Computed values

Sc2RhB6 (Pbam) by DFT (r2SCAN) (remark: metallic, and in good metals electrons carry most of the heat) → K/μ 1.22, longitudinal speed of sound 9.65 km/s, shear sound velocity 6.04 km/s, Debye sound velocity vD 6.65 km/s, Debye temperature (ΘD) 934 K, κ_min 2.7 W/(m·K)
niobium iron silicide (Nb2FeSi2) (Immm, #71) by DFT (r2SCAN) → real part ε1 of the complex permittivity for 633 nm light 4.6, imaginary part of the dielectric function at 633 nm 21
FeSbS (P21/c, #14) by DFT (r2SCAN) → number of electrons in occupied 3d states per Fe atom 7.0, iron 3d band centre (filled states only, valence band top at zero) -1.42 eV, number of electrons in occupied 5s states per Sb atom 1.7, antimony 5s band centre (filled states only, valence band top at zero) -9.10 eV, number of electrons in occupied 5p states per Sb atom 3.1, antimony 5p band centre (filled states only, valence band top at zero) -3.31 eV
Hf6TiIn intermetallic (P4/mmm, #123) by DFT (r2SCAN) → In NQCC (absolute value) 85.2 MHz, position of the highest-frequency peak in the indium NQR spectrum 14.2 MHz
CrAg8 intermetallic (I4/mmm, #139) by DFT (r2SCAN) → lightness (L*) 91, CIELAB a* (+ red, − green) 1, b* 3, chroma C* 3
Ca2Ag2Ga intermetallic (Immm, #71) by DFT (r2SCAN) → shortest Ag–Ga bond length 2.70 angstrom, shortest Ca–Ag bond length 3.13 angstrom
AgTiS2 (R-3m) by DFT (r2SCAN) → plasma frequency ωp 3.65 eV, Fermi-surface rms average of vF 4.79 ×10⁵ m/s, product of electrical resistivity ρ and carrier mean free path λ 18.0 ×10⁻¹⁶ Ω m², minimum plasma energy ħω_p 3.62 eV, plasma frequency along the direction where it is highest 3.70 eV, product of resistivity and electron mean free path along the most favourable axis 17.0 ×10⁻¹⁶ Ω m²
Cu5Ga3 (Cmmm) by DFT (r2SCAN) → mean Bader basin volume V_Bader of Cu 12.2 Å3, mean Bader basin volume V_Bader of Ga 13.4 Å3
Sc2Co3Cu intermetallic (R-3m, #166) by DFT (r2SCAN) → logarithmic volume derivative of the magnetic moment 1.05, bulk modulus 127 GPa
Ba2RhAgGa intermetallic (P4/nmm, #129) by DFT (r2SCAN) → shortest Rh–Ga bond length 2.53 angstrom, shortest Ba–Ag bond length 3.24 angstrom, shortest Ba–Rh bond length 3.35 angstrom
Zr6PdBi2 intermetallic (P-62m, #189) by DFT (r2SCAN) → mean Bader basin volume V_Bader of Zr 18.9 Å3, mean Bader basin volume V_Bader of Pd 26.5 Å3, mean Bader basin volume V_Bader of Bi 32.3 Å3
Y2Zn2Al intermetallic (Cmmm, #65) by DFT (r2SCAN) → imaginary part of the dielectric constant due to interband transitions at 3 eV 12, imaginary part of the dielectric constant due to interband transitions at 5 eV 7.4